First-principles data

Within vdW-DF3-opt2, Au8Ba2Bi3Sb [Pm, monoclinic] is found to have a density of electronic states g(E) within roughly 0.4 eV on either side of the Fermi level of 0.313 states/eV per atom.
Within BLYP, Pt2B [P4/mmm] is found to have a density of electronic states g(E) within roughly 0.4 eV on either side of the Fermi level of 0.323 states/eV per atom.